At the LDA level, a Pd substitutional on Ti in L12 TiAl₃ (1 in 8) (remark: doubtful: it includes the strain energy of another functional's geometry) shows a substitution energy E_sub of 0.40 eV.
According to HSE06, a Tl substitutional on In in ordered In₀.₅Ga₀.₅Sn (space group #123) (1 in 8) (remark: doubtful: the cells may differ in a second way, such as a distortion that only some of them made, so their differences needn't come from the stated change) has a substitution energy E_sub of 0.54 eV.
According to HSE06, a Mn substitutional on Ta (site 2 of 2) in SrTa₄O₁₁ (space group #182) (1 in 8) has a substitution energy E_sub of 8.03 eV.
At the GGA-PBEsol level, a W substitutional on In in thortveitite-type In₂Ge₂O₇ (1 in 6) (remark: doubtful) shows a substitution energy E_sub of 1.53 eV.
According to GGA-PBEsol, a Ga substitutional on Mn in Y₂MnSe₄ (space group #141) (1 in 4) has a substitution energy E_sub of -0.16 eV.
According to HSE06, an Al substitutional on Ge (next to 2 Ge and 2 Si) in ordered Si₀.₅Ge₀.₅ (space group #146) (1 in 16) (remark: doubtful: it includes the strain energy of another functional's geometry) has a substitution energy E_sub of 0.24 eV.
At the GGA-PBEsol level, an As substitutional on N in L-Mg₂NF (1 in 10) (remark: doubtful: two programs disagree under PBEsol) shows a substitution energy E_sub of 3.07 eV.
According to r²SCAN, a Sn substitutional on Al in Al₂B₅N₇ (space group #5) (1 in 6) has a substitution energy E_sub of 8.57 eV.
According to PET-MAD-S 1.6 (machine-learned potential), Zn substituting for Cu in Pt2CuAl (space group Pmmm) (1 in 8) has a substitution energy E_sub of -0.67 eV.
According to r²SCAN, a P substitutional on C in SnC₂O₄ (space group #15) (1 in 12) (remark: doubtful: it includes the strain energy of another functional's geometry) has a substitution energy E_sub of 0.03 eV.
At the GGA-PBEsol level, a Rh substitutional on In in delafossite CuInO₂ (1 in 7) shows a substitution energy E_sub of 1.98 eV.
According to vdW-DF2, a Cd substitutional on Zn (site 2 of 2) in Zr₄NiZn₃ (space group #123) (1 in 12) (remark: doubtful: it includes the strain energy of another functional's geometry) has a substitution energy E_sub of 0.75 eV.
At the GGA-PBEsol level, a K substitutional on Sr in orthorhombic SrSnO₃ (space group #62) (1 in 8) shows a substitution energy E_sub of 4.85 eV.
At the LDA level, a Ge substitutional on Si in Cu₂ZnSiS₄ (space group #7) (1 in 4) (remark: doubtful: it includes the strain energy of another functional's geometry) shows a substitution energy E_sub of 0.92 eV.
According to SOGGA11, an As substitutional on In in L12 Pt₃In (space group #221) (1 in 8) has a substitution energy E_sub of 1.16 eV.
At the BEEF-vdW level, Ga substituting for Pb in PbZrO3 (space group Imma) (1 in 8) (remark: doubtful: it includes the strain energy of another functional's geometry) shows a substitution energy E_sub of 1.79 eV.
According to HSE06, a Na substitutional on K in KNbO₃ (space group #38) (1 in 6) has a substitution energy E_sub of 0.15 eV.
According to LDA, a Ge substitutional on P (next to 1 Ga and 3 In) in In₅Ga₂P₂As₅ (space group #8) (1 in 6) (remark: doubtful: it includes the strain energy of another functional's geometry) has a substitution energy E_sub of 1.37 eV.
According to PET-OMat-S (machine-learned potential), a Co substitutional on Ru (14-fold site) in NbRu₂RhAl₂ (space group #99) (1 in 8) has a substitution energy E_sub of 0.52 eV.
At the LDA level, a Hg substitutional on Zn in ordered Mg₀.₅Zn₀.₅Rh₂Ga (space group #123) (1 in 4) (remark: doubtful: it includes the strain energy of another functional's geometry) shows a substitution energy E_sub of 1.41 eV.
At the r²SCAN+rVV10 level, a W substitutional on Nb in NbAs₂ (space group #12) (1 in 16) (remark: doubtful) shows a substitution energy E_sub of 1.55 eV.
According to GAM, a Li substitutional on Cu (site 2 of 5) in Y₂Cu₇Al (space group #115) (1 in 28) has a substitution energy E_sub of 0.07 eV.
At the SOGGA level, Ir substituting for Sr in tetragonal SrHfO3 (space group I4/mcm) (1 in 6) shows a substitution energy E_sub of 10.98 eV.
At the GGA-PBEsol level, a N substitutional on O in quadruple perovskite LaRu₄Cu₃O₁₂ (1 in 24) shows a substitution energy E_sub of 1.94 eV.